Crystal, Space group, Method, Result
rhombohedral Ca2SeI2, R-3m, r2SCAN+rVV10, in-plane (ab) electron effective mass 0.53 mₑ; c-axis electron effective mass 19 mₑ
orthorhombic SrLuCuTe3 (strontium lutetium copper telluride), Cmcm, r2SCAN+rVV10, electron effective mass along a 0.25 mₑ; electron effective mass me* along the b direction 0.89 mₑ; c-axis electron effective mass 0.91 mₑ
orthorhombic SrTe2F11, Ibam, r²SCAN, electron effective mass me* along the b direction 9.8 mₑ; electron effective mass along a 19 mₑ
BeGeBr4, Cmcm, r2SCAN+rVV10, electron effective mass along a 0.21 mₑ; c-axis electron effective mass 1.3 mₑ; electron effective mass me* along the b direction 8.5 mₑ
orthorhombic Li2BaPH, Cmcm, r²SCAN, electron effective mass along a 0.31 mₑ; electron effective mass me* along the b direction 0.60 mₑ; c-axis electron effective mass 0.73 mₑ
triclinic C20H24CdCl2N4O10, P-1, r2SCAN+rVV10, electron m* at 11° relative to the a axis 0.64 mₑ; me* (24° from [1−1−1]) 4.5 mₑ; electron effective mass along a direction 22° from the reciprocal axis c* 5.2 mₑ
triclinic Lu4Zr3O12 (lutetium zirconium oxide), P-1, r²SCAN, me* at 34° from the (010) plane normal 1.3 mₑ; electron effective mass in a direction tilted 42 degrees from the c axis 1.7 mₑ; electron m* at 18° relative to the a axis 6.0 mₑ
monoclinic K2NdTmS4 (potassium neodymium thulium sulfide), P2/m, r2SCAN+rVV10, electron effective mass me* along the b direction 0.47 mₑ; electron effective mass m* along a direction tilted 6° from the reciprocal axis a* 0.57 mₑ; electron effective mass in a direction tilted 6 degrees from the c axis 0.81 mₑ